Simulation summary

crystal, space group, system, method, remark, result
electron-impact ion-pair formation from gas-phase RuBr2(CO)4 giving RuBr(CO)4⁺ and Br⁻, -, -, PBE0-D3(BJ)//ωB97X-D3(BJ), not checked against measurements, "E_th (thermochemical, 0 K) 6.96 eV"
orthorhombic Hf0.5Zr0.5O2(100) film on an amorphous SiO2 substrate, -, "O atom (bonded to 1 H at 0.97 Å, 1 Hf at 2.08 Å and 1 Zr at 2.20 Å; bonded to the added H; 3.2 Å into the orthorhombic Hf0.5Zr0.5O2 from the interface) at interstitial H (charge +1; 2.2 Å into the orthorhombic Hf0.5Zr0.5O2 from the interface) in a stack", PBEsol ΔSCF on HSE06 geometries, atoms' shifts narrowly missed their lab check; one small model of the interface; the alloy is an ordered stand-in, core-level O 1s binding-energy shift (relative to the mean line inside the orthorhombic Hf0.5Zr0.5O2 without the defect) 1.26 eV; initial-state part of the O 1s shift (relative to the mean line inside the orthorhombic Hf0.5Zr0.5O2 without the defect) 0.56 eV; final-state binding-energy shift ΔE_final of O 1s w.r.t. the interior average of defect-free o-phase Hf0.5Zr0.5O2 0.70 eV
one Cs atom on free-standing graphene with a trivacancy, -, -, RPBE on r2SCAN+rVV10 geometries, not checked against measurements, penetration barrier through the sheet from the landing site 6.31 eV
gaseous GeH2(iPr), -, name: dihydrido(isopropyl)germanium, ωB97M-V without VV10//ωB97X-D3(BJ), not checked against measurements, isotropic static electronic polarizability 11.2 Å3
Cl/Si(001)-(2×1), -, "reaction SiH4(g) + Cl* → H* + SiH3Cl(g) (exchange with a surface group; the two bonds swap partners) at a surface Ge atom next to Si, 2.36 nm² slab cell", r2SCAN+rVV10, other bonds change too, "r(H-Ge), bond formed, in the product geometry 1.53 Å"
reaction NH* + O* → OH* + N* on Rh(211), -, -, r2SCAN+rVV10//rev-vdW-DF2, the same calculation in rev-vdW-DF2 missed its lab check; the slab's lower magnetic state isn't used, activation energy relative to the separately adsorbed reactants 0.45 eV
Ir(CH3NC(CH2)NCH3) adsorbed on Si-terminated IrSi(011) (axes b < a < c), -, -, r2SCAN+rVV10//rev-vdW-DF2, the same calculation in rev-vdW-DF2 missed its lab check, "E_form using solid Ir and CH4, NH3 and H2 gases as references 4.33 eV"
amorphous In-Ga-Zn oxide (In:Ga:Zn = 3:1:1), -, "O atom (bonded to 4 In; 2.67 Å from the defect) at an O vacancy holding one H (charge +1; as H on metal; the missing O was bonded to 1 In and 3 Zn; nearest metals In at 2.0 Å, Zn at 2.1 Å, Zn at 2.2 Å, Zn at 2.7 Å and Zn at 3.2 Å)", r2SCAN meta-GGA, "not checked against measurements; a learned potential made the glass; without the cell's charged background, about 0.2 eV higher per unit of positive charge; with the core hole its sign may differ", "ΔE_B(O 1s, initial state) with respect to the pristine-film O average 0.41 eV; ΔE_B(O 1s, initial state) with respect to the same site in the defect-free cell 0.05 eV"
"TiN(111), with a full layer of O in the places of the next N, and H on one O in three, carrying the product of Mo(CO)6 → Mo(CO)5* + CO", -, "reaction Mo(CO)5* + H2 → Mo(CO)5(H2) (which leaves the surface), 0.93 nm² cell", rev-vdW-DF2//r2SCAN+rVV10, not checked against measurements; a structure isn't fully relaxed; the precursor's own reaction is doubtful, E(separated products) − E(separated reactants) 0.61 eV; by-product desorption energy 0.53 eV
the aqueous cleavage of the Si-O bond of SiF2-O in the ring SiF2O(SiH2O)2 (a cluster model of strained SiO2) by F⁻, -, "3 further explicit waters, etchant at 1 mol/L, associative path", ωB97M-V/SMD//B3LYP-D4, this method missed its lab check, "electronic part (gas phase) of the Gibbs activation barrier at 25 °C 97.2 kJ mol⁻¹; implicit solvation term in ΔG‡ (25 °C) -50.4 kJ mol⁻¹; zero-point correction to the Gibbs free energy barrier at 25 °C -12.2 kJ mol⁻¹; thermal enthalpy term in the activation free energy at 25 °C -4.2 kJ mol⁻¹; entropic component of the activation free energy (−TΔS, 25 °C) 8.4 kJ mol⁻¹"
germanium-alloyed rutile TiO2 containing 4 Ge in place of Ti per 8 formula units, -, "single quasirandom configuration, fully relaxed at zero pressure", DFT-LDA, not checked against measurements, relative energy vs. 0.5 rutile TiO2 + 0.5 rutile GeO2 68.6 meV per formula unit
clean Ag(111), -, "ordered monolayer of the carboxylic acid C13H26O2 (R-COOH → RCOO* + ½ H2, R = dodecyl), grafting density 3.97 molecules/nm², 2 per simulation cell", BEEF-vdW on rev-vdW-DF2 geometries, this kind of calculation missed its lab check; such changes were mostly too negative, ΔWF upon coating -0.20 eV
low-cristobalite SiO2(101) carrying 4.9 single silanol (≡Si–OH) sites per nm², -, "etch step (*O)HfF3 + HCl(g) → *OH + HfClF3(g) (HCl breaking the last Hf-O back bond; once the site has reacted with 2 HF; Hf in place of the reacting Si atom; the site also has a dative bond to *OH), periodic slab with a lateral area of 1.63 nm²", r2SCAN+rVV10, the reference surface relaxed to a lower form; the saddle covers only a later part of the step, zero-point energy correction to the barrier relative to the adsorbed reactant -0.04 eV; zero-point correction to the barrier measured from the separated reactants 0.04 eV
free-standing (101) slab of polar orthorhombic (Pca21) Hf0.5Zr0.5O2 with 8 cation layers, -, "polar axis c, Hf and Zr in alternate planes, with 1 × (O²⁻ added on the positive face and O²⁻ taken off on the negative face) per 37 Å² cell", r2SCAN+rVV10, not checked against measurements; it may have no barrier to the lower form; only metastable, cation layer 1–2 spacing (numbering from the +P face) 1.662 Å; cation layer 2–3 spacing (numbering from the +P face) 1.821 Å; cation layer 3–4 spacing (numbering from the +P face) 1.732 Å; cation layer 4–5 spacing (numbering from the +P face) 1.868 Å; cation layer 5–6 spacing (numbering from the +P face) 1.771 Å; cation layer 6–7 spacing (numbering from the +P face) 1.861 Å
"antipolar orthorhombic (Pbca) ZrO2 with Al on 12.5% of the cation sites, Si on 6.25% of the cation sites and compensating vacancies on 3.12% of the O sites", -, "stress-free, one quasi-random Zr26Al4Si2O62 cell", DFT (PBEsol), not checked against measurements; the polar phase is strongly distorted, energy referenced to the polar Pca21 structure -37.0 meV per formula unit
a-Si3N4 slab terminated by NH2 (4.3 nm⁻²) and NH (4.3 nm⁻²), -, "reaction N-H* + AlH3(NMe3) → N-AlH2(NMe3)* + H2 (AlH3(NMe3) = trihydrido(trimethylamine)aluminium), lateral cell area: 1.16 nm²", ωB97M-V//r2SCAN+rVV10, not checked against measurements; its edge-sharing tetrahedra may be unusually reactive; one patch of a glass that a learned potential made; the slab has a lower form, "reaction energy from the separated reactants to the adsorbed products -1.24 eV; E(separated products) − E(separated reactants) -1.11 eV; energy of the separated products relative to the separated reactants, with surface annealing -1.29 eV; by-product desorption energy 0.13 eV"
gaseous SbCl2(OiPr), -, -, PBE0-D3(BJ), -, total dipole moment 1.64 D; HOMO energy level -8.40 eV; calculated HOMO-LUMO energy gap 6.85 eV; ZPE 263.8 kJ mol⁻¹; standard molar entropy S°_m(298 K) 423 J/(mol K); strongest IR band position (harmonic) 987 cm⁻¹
gas-phase dissociative electron attachment e⁻ + SiHMeCl2 → SiHMeCl⁻ + Cl, -, -, CCSD(T)//ωB97X-D3(BJ), not checked against measurements, "E_th (thermochemical, 0 K) 3.18 eV"
underdense amorphous InGaZnO4 of density 4.75 g/cm³, -, "In atom (bonded to 4 O; 3.34 Å from the defect) at an O vacancy holding one H (charge +1; as H on metal; the missing O was bonded to 1 In, 1 Ga and 2 Zn; nearest metals Zn at 1.7 Å, Zn at 1.9 Å, Ga at 2.2 Å, In at 2.5 Å and Zn at 3.1 Å)", LAK on r2SCAN geometries, "such values missed their lab check, which had only other elements; a learned potential made the glass", ¹¹⁵In quadrupolar coupling constant C_Q -395 MHz
Al4Ca intermetallic, I4/mmm, Al_Ca, PBEsol + dilute-defect thermodynamics with r2SCAN vibrations, not checked against measurements, log₁₀ of the thermal-equilibrium defect concentration per lattice site at 400 °C at exact stoichiometry -4.9; base-10 logarithm of the equilibrium number of defects per lattice site at 400 °C in off-stoichiometric material with 0.2 at.% excess aluminum -2.7; base-10 logarithm of the equilibrium number of defects per lattice site at 400 °C in off-stoichiometric material with 0.2 at.% excess calcium -15.7
the gas-phase dissociation SnCl3(O2CH) → SnCl2(O2CH) + Cl, -, -, ωB97M-V//ωB97X-D3(BJ), not checked against measurements, bond dissociation energy (BDE) at 0 K 3.50 eV
"first transition state in the aqueous cleavage of the Sn-O bond of Sn(OH)3-OGa(OH)2(H2O) (a cluster model of an oxide of In, Ga, Zn or Sn, such as IGZO or ITO) by HF", -, "3 further explicit waters, etchant at 1 mol/L, a path on which the metal first binds the new group; at this point: Sn-F forms", B3LYP-D4/C-PCM, -, internuclear distance of the scissile Sn–O bond to the leaving group 2.128 Å; imaginary frequency (absolute value) 65 cm⁻¹; Sn···F distance for the bond being formed 3.303 Å; angle between the forming bond and the leaving-group bond 85 deg
surface reaction CH3CH2C(O)CHCCHCHCH* + O* ⟶ CH3CHC(O)CHCCHCHCH* + OH* on the Ru(0001) slab, -, -, harmonic transition-state theory on RPBE//rev-vdW-DF2, "the barrier may be too low, as DFT didn't follow the whole path", "log10 of the forward rate constant in site⁻¹ s⁻¹ at 200 °C and unit coverages 2.2; log10 of the forward rate constant in site⁻¹ s⁻¹ at 300 °C and unit coverages 4.1; log10 of the forward rate constant in site⁻¹ s⁻¹ at 400 °C and unit coverages 5.4; log10(k_rev/s⁻¹) at 300 °C, per site at unit coverages 7.3"
cyclo-C(CHC)CCHCHCH adsorbed on Ir(111), -, -, r2SCAN+rVV10//rev-vdW-DF2, the same calculation in rev-vdW-DF2 missed its lab check, ΔE_f [CH4(g)/H2(g) reference] 7.86 eV
reaction [SbF(OH)5]⁻(aq) ⇌ [SbOF(OH)4]²⁻(aq) + H⁺(aq), -, -, DLPNO-CCSD(T)/CBS//B3LYP-D4 plus ωB97M-V/SMD solvation with no outer waters and a literature proton hydration energy, the same calculation in ωB97M-V/SMD missed its lab check; the method's mean absolute error on like measurements is 4.4 log units, pK_a at 25 °C 21.7
"O-O dimer formed by self-trapped holes (peroxide, defect charge +2) in an amorphous oxide with cation ratio In:Ga:Zn = 2:1:1", -, "localized within a few Å of an O site at the valence band maximum, originally coordinated by one Ga (1.84 Å) and two Zn (1.87, 1.89 Å)", DD-PBE0, "a learned potential made the glass; not checked against measurements, and a related check on crystals missed; a single hole may be bound too weakly; one site in one model", effective electron–electron correlation energy U -0.37 eV
"polar orthorhombic ZrO2 whose cation sites are 3.12% Ga and 3.12% Sc, with 1.56% of the O sites vacant to compensate", -, "no applied stress, one SQS realization with cell contents Zr30GaScO63", HSE06 hybrid DFT, not checked against measurements, direction-averaged optical permittivity 4.63
amorphous In-Ga-Zn oxide (In:Ga:Zn = 3:2:1), -, "O atom (bonded to 3 In and 1 Ga; 3.30 Å from the defect) at an O vacancy (charge 0; the missing O was bonded to 2 In and 2 Ga; nearest metals In at 1.9 Å, Ga at 2.2 Å, In at 2.3 Å, Ga at 2.4 Å and In at 2.9 Å)", r2SCAN meta-GGA, such values missed their lab check; a learned potential made the glass, ¹⁷O quadrupole coupling constant (C_Q) 2.00 MHz; EFG asymmetry parameter η 0.83
isolated system of one neutral aluminum atom and one neutral zinc atom, -, "pair potential normalized to the Coulomb repulsion of the bare nuclei, lowest electronic state obtained", scalar-relativistic r2SCAN, not checked against measurements, V(r)/[Z₁Z₂e²/(4πε₀r)] at a separation of 1.8 Å 0.000777; V(r)/[Z₁Z₂e²/(4πε₀r)] at a separation of 2 Å 0.000245; V(r)/[Z₁Z₂e²/(4πε₀r)] at a separation of 2.2 Å -4.57e-05; V(r)/[Z₁Z₂e²/(4πε₀r)] at a separation of 2.4 Å -0.000185
InGaZnO4 (space group R3m) doped with 1.4×10²¹ cm⁻³ Ta on 11.1% of the Ga sites, -, "crystalline, Ga and Zn in distinct layers, ordered neutral dopants, lattice constants fixed at pristine r2SCAN values, SOC neglected", r2SCAN meta-GGA, the same calculation in HSE06 missed its lab check, Burstein–Moss shift of the undoped host at the same electron concentration in the rigid-band approximation 1.882 eV; optical effective mass of the undoped host in the rigid-band approximation at the same electron concentration 0.639 m_e; rigid-band unscreened plasma energy of the pristine host at equal electron density 2.42 eV
non-crystalline In–Ga–Zn oxide with [In]:[Ga]:[Zn] = 1:2:1, -, "Ga atom (bonded to 4 O; 3.67 Å from the defect) at interstitial H (charge +1; as a hydroxyl; nearest metals Zn at 2.5 Å, Zn at 2.5 Å, Zn at 2.5 Å, Ga at 3.2 Å and Ga at 3.2 Å)", r2SCAN meta-GGA, "such values missed their lab check; a learned potential made the glass; the sign means little, as η is near 1", ⁷¹Ga quadrupole coupling C_Q (eQV_zz/h) 12.4 MHz; EFG asymmetry parameter η 0.94
substitutional defect Bi_Sn in an unsupported 1T-SnSe2 sheet one monolayer thick, -, -, r2SCAN+rVV10 + spin-orbit coupling, such values missed their lab check, (+2/+1) charge transition level above the VBM -0.75 eV; (+2/+1) charge transition level below the CBM 1.83 eV; ε(+2/+1) vs. vacuum -7.05 eV; (+1/0) charge transition level above the VBM -0.02 eV; (+1/0) charge transition level below the CBM 1.09 eV; ε(+1/0) vs. vacuum -6.31 eV